1. AbA CaC-stacked van der Waals heterostructure of monolayer MoSSe (S-Mo-Se, S side down) on monolayer MoSe<sub>2</sub>, site order bottom to top, uppercase = anion, coherently strained layers: rev-vdW-DF2 (remark: not checked against measurements) valence-band maximum (VBM) vs. vacuum above the slab -4.778 eV, conduction band edge with respect to the vacuum level above the slab -4.000 eV
2. a parallel bilayer of CdBr2 on InSe in AbbA CaB stacking, sites lettered from the bottom, anions in capitals, strained to a common lattice: rev-vdW-DF2 (remark: not checked against measurements) valence-band maximum (VBM) vs. vacuum above the slab -6.078 eV, conduction band edge with respect to the vacuum level above the slab -4.659 eV
3. PtSe<sub>2</sub> monolayer on a polar CuInP<sub>2</sub>Se<sub>6</sub> monolayer, √3×√3 supercell stacked on 1×1 with a 30° rotation, lattice mismatch taken up by the polar layer, whose dipole points towards the PtSe<sub>2</sub> on its side with Cu: optB86b-vdW (remark: not checked against measurements) valence-band maximum (VBM) vs. vacuum above the slab -5.778 eV, conduction band edge with respect to the vacuum level above the slab -4.699 eV
4. a bilayer of α-In2Se3-type In2S3 (fourfold side down) in AbBcA CaAbC stacking, sites lettered from the bottom, anions in capitals: HSE06 on r2SCAN+rVV10 geometries (remark: not checked against measurements; a layer's own planes slip at some shifts, so it may keep its form only by symmetry) valence band edge position E<sub>V</sub> relative to E<sub>vac</sub> above the slab (at 0.25 of the path from Γ to M) -7.747 eV, contribution of layer 1 from the bottom to the valence band maximum 0.00 %, contribution of layer 2 from the bottom to the valence band maximum 100 %, conduction band edge at Γ with respect to the vacuum level above the slab -7.338 eV, layer-projected weight of the conduction band minimum (CBM) on layer 1 from the bottom 97 %, layer-projected weight of the conduction band minimum (CBM) on layer 2 from the bottom 3 %
5. monolayer HfSe2 on a polar monolayer of α-In2Se3-type Ga2Se3, 1×1 on 1×1 cells, the polar layer strained to fit, the polar layer's dipole away from HfSe2, which lies on its sixfold side: rev-vdW-DF2 (remark: not checked against measurements) valence-band maximum (VBM) vs. vacuum above the slab -5.681 eV, conduction band edge with respect to the vacuum level above the slab -5.239 eV
6. AbA/BcB/AbA/BaB/AbA-stacked 5-layer WS<sub>2</sub>, stacking listed bottom to top, anions in uppercase: rev-vdW-DF2 with spin-orbit coupling (remark: not checked against measurements) absolute Γ-point VBM position (referenced to the vacuum above) -5.337 eV, contribution of layer 1 from the bottom to the valence band maximum 9 %, contribution of layer 2 from the bottom to the valence band maximum 38 %, contribution of layer 3 from the bottom to the valence band maximum 34 %, contribution of layer 4 from the bottom to the valence band maximum 16 %, contribution of layer 5 from the bottom to the valence band maximum 3 %
7. a 4-layer stack of MoS2 in AbA BcB AbA BcB stacking, sites lettered from the bottom, anions in capitals: r2SCAN+rVV10 (remark: not checked against measurements) absolute Γ-point VBM position (referenced to the vacuum above) -5.564 eV, contribution of layer 1 from the bottom to the valence band maximum 10 %, contribution of layer 2 from the bottom to the valence band maximum 43 %, contribution of layer 3 from the bottom to the valence band maximum 37 %, contribution of layer 4 from the bottom to the valence band maximum 10 %, CBM energy at the K point referenced to the top-surface vacuum level -4.442 eV
8. SnS-structured monolayer SnSe, with +2% strain applied along zigzag at constant armchair lattice parameter, initialized polar and then relaxed: r2SCAN+rVV10 (remark: not checked against measurements) valence band maximum relative to the vacuum above (at 0.78 of the way from Γ to X) -4.767 eV, conduction band minimum relative to the vacuum above (at 0.80 of the way from Γ to X) -3.270 eV
9. a parallel bilayer of BN in Ab Bc stacking, at +4% biaxial strain, sites lettered from the bottom, anions in capitals: HSE06 on r2SCAN+rVV10 geometries (remark: not checked against measurements) valence band edge E<sub>v</sub>(K) relative to the vacuum above the top surface -6.633 eV, contribution of layer 1 from the bottom to the valence band maximum 100 %, contribution of layer 2 from the bottom to the valence band maximum 0.00 %, E<sub>C</sub>(M) − E<sub>vac</sub>,top -1.063 eV, layer-projected weight of the conduction band minimum (CBM) on layer 1 from the bottom 37 %, layer-projected weight of the conduction band minimum (CBM) on layer 2 from the bottom 63 %
10. PtS<sub>2</sub> monolayer on a polar CuInP<sub>2</sub>S<sub>6</sub> monolayer, √3×√3 supercell stacked on 1×1 with a 30° rotation, lattice mismatch taken up by the polar layer, whose dipole points towards the PtS<sub>2</sub> on its side with Cu: rev-vdW-DF2 (remark: not checked against measurements) valence-band maximum (VBM) vs. vacuum above the slab -6.062 eV, conduction band edge with respect to the vacuum level above the slab -4.793 eV
11. 5-layer stack of WSe2 in AbA BcB CbC BcB CbC stacking, stacking listed bottom to top, anions in uppercase: optB86b-vdW (remark: not checked against measurements) valence-band maximum (VBM) vs. vacuum above the slab -5.057 eV, conduction band edge with respect to the vacuum level above the slab -3.999 eV
12. pair of identically oriented InSe monolayers stacked as AbbA BccB, P<sub>⊥</sub> = 2 GPa, sites bottom → top, anions uppercase: rev-vdW-DF2 (remark: not checked against measurements) valence-band maximum (VBM) vs. vacuum above the slab -5.731 eV, conduction band edge with respect to the vacuum level above the slab -4.892 eV